Computed values

| compound | theory | remark | n-type Schottky barrier [eV] | p-type Schottky barrier [eV] |
|---|---|---|---|---|
| Fm-3m NbN(100) on I4/mmm SrO2(001) | r²SCAN+rVV10 with HSE06 band edges | this method failed a lab check: a barrier's change between two metals on one substrate | 1.99 | 2.71 |